Simulation summary

r2SCAN-D4//ωB97X-D3(BJ) predicts that the pre-reactive complex for the protonolysis reaction SiCl3OH + H2O → SiCl2(OH)2 + HCl in the gas phase (spin-zero state) (remark: not checked against measurements) has an enthalpy at 298 K relative to the separated reactants of -32.2 kJ/mol.

DFT-r2SCAN gives a Li-on-Ga substitution adjacent to an As-on-N substitution (Li_Ga–As_N) in gallium nitride (q = 0) (remark: HSE06 may give another structure) a Bader charge of N (mean over 3 atoms 4.0 Å from the defect's centre) of -1.62 e and a Bader charge of N (mean over 2 atoms 4.6 Å from the defect's centre) of -1.59 e.